monoclinic HfO2(-111) hydroxylated to 2.3 bridged and 2.3 terminal OH groups/nm², Cl atom (bonded to Hf of the surface) of reacted SiCl2 (split into ClSi (on Hf and O) and Cl (on Hf)), adsorbed at a surface density of 0.76 × 10¹⁴ per cm² by r2SCAN on r2SCAN+rVV10 geometries (remark: other products may be lower) -> Bader charge of Cl (ground state) -0.71 e, Bader charge of Cl (with the core hole, counting its charge) 0.05 e, adsorbate's gain of Bader electrons with the core hole (which overstates the charge transfer) 0.22
4H-SiC (P63mc, #186), Cl-F pair (Cl_C–F_i), 4H polytype, charge 0, on the C site with 4 Si at 1.88 to 1.90 Å, atom: Cl with 3 Si at 2.06 to 2.47 Å and 1 F at 2.19 Å, part of the defect by r2SCAN -> Bader charge of Cl (ground state) -0.87 e
Si(111):H with a single H on every topmost Si atom, Cl atom (in ClF, which has no bond to the surface; bonded to F) of reacted ClF3 (split into ClF (with no bond to the surface) and 2 × F (on Si)), adsorbed at a surface density of 0.87 × 10¹⁴ per cm² by r2SCAN on r2SCAN+rVV10 geometries (remark: other products may be lower) -> Bader charge of Cl (ground state) 0.38 e
pristine Ru(0001), Cl atom (bonded to 3 Ru of the surface; one of 3 alike) of the adsorbed product of the step MoCl3* → MoCl2* + Cl* (earlier: MoCl5 dissociates at its bond to Cl, then the fragment gives Cl to the face), adsorbed at a surface density of 0.99 × 10¹⁴ per cm² by r2SCAN on r2SCAN+rVV10 geometries (remark: the product may have lower forms) -> Bader charge of Cl (ground state) -0.46 e, Bader charge of Cl (with the core hole, counting its charge) -0.02 e, adsorbate's gain of Bader electrons with the core hole (which overstates the charge transfer) 0.65
bare a-InGaZnO4 surface, Cl atom (in Cl3Si; bonded to Si; one of 2 alike) of reacted SiCl4 (split into Cl3Si (on O and Zn) and Cl (on Ga)), adsorbed at a surface density of 0.86 × 10¹⁴ per cm² by r2SCAN on r2SCAN+rVV10 geometries (remark: one small patch, and a learned potential made the glass; other products may be lower) -> Bader charge of Cl (ground state) -0.72 e, Bader charge of Cl (with the core hole, counting its charge) 0.04 e, adsorbate's gain of Bader electrons with the core hole (which overstates the charge transfer) 0.13, range of the initial-state Cl 2p3/2 shifts over the like atoms (highest less lowest) 0.07 eV
pristine Pt(111), Cl atom (in Cl2MoO; bonded to Mo; one of 2 alike) of the adsorbed product of the step MoO2Cl2 → MoOCl2* + O*, adsorbed at a surface density of 0.94 × 10¹⁴ per cm² by r2SCAN on r2SCAN+rVV10 geometries (remark: the program warned about the relaxation's electronic state; the product may have lower forms) -> Bader charge of Cl (ground state) -0.45 e, Bader charge of Cl (with the core hole, counting its charge) 0.04 e, adsorbate's gain of Bader electrons with the core hole (which overstates the charge transfer) 0.75
hydroxyl-terminated α-Al2O3(0001) at a bridging OH coverage of 15.3 nm⁻², Cl atom (bonded to Ga; accepting 2 H bonds from O; one of 3 alike) of intact adsorbed GaCl3, adsorbed at a surface density of 0.73 × 10¹⁴ per cm² by r2SCAN on r2SCAN+rVV10 geometries -> Bader charge of Cl (ground state) -0.60 e, Bader charge of Cl (with the core hole, counting its charge) 0.11 e, adsorbate's gain of Bader electrons with the core hole (which overstates the charge transfer) 0.14, range of the initial-state Cl 2p3/2 shifts over the like atoms (highest less lowest) 0.29 eV
pristine Al(111), Cl atom (bonded to Zr, and to Al of the surface; one of 2 alike) of intact adsorbed ZrCl4, adsorbed at a surface density of 0.91 × 10¹⁴ per cm² by r2SCAN on r2SCAN+rVV10 geometries -> Bader charge of Cl (ground state) -0.80 e, Bader charge of Cl (with the core hole, counting its charge) -0.12 e, adsorbate's gain of Bader electrons with the core hole (which overstates the charge transfer) 0.55
pristine CoSi2(111) terminated by a complete Si–Co–Si triple layer, Cl atom (in Cl3Ge; bonded to Ge; one of 2 alike) of reacted GeCl4 (split into Cl3Ge (on Co and Si) and Cl (on Co and Si)), adsorbed at a surface density of 0.91 × 10¹⁴ per cm² by r2SCAN on r2SCAN+rVV10 geometries (remark: other products may be lower) -> Bader charge of Cl (ground state) -0.51 e, Bader charge of Cl (with the core hole, counting its charge) 0.06 e, adsorbate's gain of Bader electrons with the core hole (which overstates the charge transfer) 0.61, range of the initial-state Cl 2p3/2 shifts over the like atoms (highest less lowest) 0.13 eV
NiSi(010) (clean surface, Pnma indexing, b = shortest axis), Cl atom (bonded to Mo, and to 2 Ni of the surface) of intact adsorbed MoCl5, adsorbed at a surface density of 0.89 × 10¹⁴ per cm² by r2SCAN on r2SCAN+rVV10 geometries (remark: the thin slab distorts; the surface is metastable, as it has a lower form; partly dissociated, with a bond stretched by over 18%; at best metastable, as a reacted form is lower) -> Bader charge of Cl (ground state) -0.55 e, Bader charge of Cl (with the core hole, counting its charge) -0.04 e, adsorbate's gain of Bader electrons with the core hole (which overstates the charge transfer) 0.59
(111)-oriented bixbyite In2O3 with a bare surface, Cl atom (bonded to 2 In of the surface) of reacted SiMe3Cl (split into C3H9Si (on O) and Cl (on In)), adsorbed at a surface density of 0.56 × 10¹⁴ per cm² by r2SCAN on r2SCAN+rVV10 geometries (remark: other products may be lower) -> Bader charge of Cl (ground state) -0.67 e, Bader charge of Cl (with the core hole, counting its charge) 0.02 e, adsorbate's gain of Bader electrons with the core hole (which overstates the charge transfer) 0.27
Ir(111) with a quarter monolayer of O adsorbed at fcc hollows in a (2×2) pattern, Cl atom (bonded to Ir of the surface) of reacted PCl3 (split into Cl2P (on Ir and O) and Cl (on Ir)), adsorbed at a surface density of 0.98 × 10¹⁴ per cm² by r2SCAN on r2SCAN+rVV10 geometries (remark: other products may be lower) -> Bader charge of Cl (ground state) -0.40 e, Bader charge of Cl (with the core hole, counting its charge) 0.05 e, adsorbate's gain of Bader electrons with the core hole (which overstates the charge transfer) 0.62